crystal  space group  functional  volume per atom [Å³ per atom]
MoTi2Ge2  C2/m, monoclinic  HSEsol  15.7
kesterite Cu2ZnGeS4  I-4  r²SCAN  18.5